First-principles data

Ti2FrCl7 [P2_1/m] by hybrid DFT (HSE06) -> calculated minimum direct band gap 2.82 eV, calculated electronic band gap Eg with SOC included 2.82 eV